Compound	Symmetry	Method	Result
monoclinic Pd6La2As	C2/m	r2SCAN	average Bader volume of La 20.5 Å³; average Bader volume of Pd 18.8 Å³; average Bader volume of As 17.8 Å³
monoclinic AuFrBr4	P2_1/c	r²SCAN+rVV10	average Bader volume of Fr 41.8 Å³; average Bader volume of Au 24.3 Å³; average Bader volume of Br 37.3 Å³
hexagonal Ir3ZrB4	P6_3/m	r2SCAN	average Bader volume of Zr 11.3 Å³; average Bader volume of Ir 16.3 Å³; average Bader volume of B 6.9 Å³
rhombohedral AuPd2La	R-3m	r2SCAN	average Bader volume of La 21.2 Å³; average Bader volume of Pd 20.3 Å³; average Bader volume of Au 23.3 Å³
BaCa2PbI8	P2/m	r²SCAN+rVV10	average Bader volume of Ba 29.1 Å³; average Bader volume of Ca 14.9 Å³; average Bader volume of Pb 26.9 Å³; average Bader volume of I 54.6 Å³
La2ZnTi3O10	I-4m2	r2SCAN	average Bader volume of La 17.1 Å³; average Bader volume of Zn 11.4 Å³; average Bader volume of Ti 6.8 Å³; average Bader volume of O 13.1 Å³
trigonal Sr3SeS2	P-3m1	r²SCAN+rVV10	average Bader volume of Sr 19.1 Å³; average Bader volume of Se 39.8 Å³; average Bader volume of S 36.2 Å³
GdRuO4	C2/c	r2SCAN	average Bader volume of Gd 14.0 Å³; average Bader volume of Ru 10.3 Å³; average Bader volume of O 12.3 Å³